| Crystal | Space group | Theory | ρ0 × λ (∥ c) [10⁻¹⁶ Ω m²] |
|---|---|---|---|
| Mg4GaSn | P4/mmm | r²SCAN | 18.95 |